First-principles data

Within vdW-DF, In3GaAlPAs4 in Cm (remark: doubtful: it includes the strain energy of another functional's geometry) is found to have a ΔH_mix relative to Ga4AlPAs4 (Imm2) and In4AlPAs4 (Imm2) of 5.146 meV per atom.